Simulation summary

SrPt2CuSi2, (10-10) film, about 11 Å thick (on the ordered crystal's own axes), with Ni for the outermost Pt by r²SCAN → calculated bandgap energy 0.0 eV
PtAl4Si(10-10) surface (R-3m), thickness t = 3.7 Å by N12 (remark: doubtful: it includes the strain energy of another functional's geometry) → surface energy 1.5 J/m2
CaMgLa2 (P4mm) by GGA-PBEsol → softest optical mode frequency at q = 0 (negative if unstable) 64.42 cm⁻¹
Cd6SSe4Te (Cm), neutral vacancy on the Cd sublattice (site 5 of 6), 36-atom host supercell, chemical potentials taken from the elemental phases by r²SCAN-L (remark: doubtful: it includes the strain energy of another functional's geometry) → defect formation energy 3.3 eV
Ti3AlN2 MAX phase, neutral vacancy on the N sublattice, 48-atom host supercell, chemical potentials taken from the elemental phases by PET-OMat-S (machine-learned potential) → defect formation energy 3.5 eV
ordered WSSe0.5Te0.5 (P3m1), Bi replacing Te (site 2 of 2), 1 out of 6 by PET-OMat-S (machine-learned potential) (remark: doubtful: it includes the strain energy of another functional's geometry) → substitution energy E_sub 1.1 eV
LaRuIrP2 (P4/nmm), (100) surface, 4.2 Å film by HSE (remark: doubtful) → DOS within ~0.2 eV of EF 0.486 states/eV per atom
In2Al3GaN6 (Pm) by PET-MAD-S 1.6+D3(BJ) (machine-learned potential) → formation energy from the elements -1.0 eV per atom
Zr3TiSeTe7 (P3m1), neutral Ti-on-Te antisite (site 6 of 7), 36-atom cell by r²SCAN+D3(BJ) → DOS within ~0.4 eV of EF 0.574 states/eV per atom
SrPd2Al(10-10) surface (R-3m), thickness t = 10.0 Å by HSE (remark: doubtful: it includes the strain energy of another functional's geometry) → surface energy 1.1 J/m2
Hf2NbCN2 (I4mm) by MACE-MPA-0 (machine-learned potential) → volume per atom 12 Å³/atom
PdNiAu2Sn4 (P2/m), Ge substituting for Sn (6-fold site), 1 in 16 by r²SCAN+SOC → DOS within ~0.4 eV of EF 0.389 states/eV per atom
ScInMnSe3(110) surface (Cmcm), thickness t = 3.7 Å by GGA-PBEsol (remark: not the ground state) → surface energy 0.6 J/m2
La2CuSn6 (Amm2), (010) surface, 6.7 Å film by GGA-PBEsol → electron work function 4.0 eV
VMn3Te8, Cr substituting for Mn in a sheet, 1 in 9 by HSE (remark: doubtful) → net spin magnetic moment per cell 32.05 μ_B
Ca3Zn (Cmcm), neutral vacancy on the Ca sublattice (6-fold site), calculated in a cell of 24 atoms by GGA-PBEsol → DOS within ~0.4 eV of EF 1.081 states/eV per atom